Calculated properties

With HSE06+D3, we obtain for a freestanding sheet of Hf3ZrS2Se6 (Pm, #6) (2-layer slab) a cleavage energy E_cl of 0.3 J/m^2.

Calculations on In3Al2P4As (Imm2) with r2SCAN yield an average volume per atom of 24 Å3/atom.

With r2SCAN, we obtain for TaTi5In2 (I4/mmm) an electronic density of states near the Fermi level (within about 0.4 eV) of 1.181 states/eV per atom and a mixing energy relative to Ti3In and Ta3In in the P4/mmm structure of -46.30 meV per atom.

With HSE06, we obtain for the (101) surface of TiNb2Ga4 (I4/mmm) (4.2 Å film) an electronic density of states near the Fermi level (within about 0.2 eV) of 0.565 states/eV per atom.